Simulation summary

ordered Sn₁.₅Si₂.₅GeC₃ (No. 156), -0.8% isotropic strain within the (0001) plane | rev-vdW-DF2 | cell volume per atom 14.9 Å³ per atom
Li2EuSmSi3 (Cmcm) | PBE+U | cell volume per atom 20.2 Å³ per atom
In2Si2O7 (C2/m) | HSE06 | calculated band gap 4.71 eV
CuAg (No. 51) | r2SCAN | mass per unit volume 9.840 g/cm^3 | mean nearest-neighbor separation 2.652 Å | cell parameter a 4.450 Å | lattice constant b 2.812 Å | unit cell dimension c 4.624 Å | mean bond length between the Cu site and its 12 nearest neighbours 2.731 Å [lab value: CuAg (amorphous): density = 9.75 g/cm³ (metallic glass)]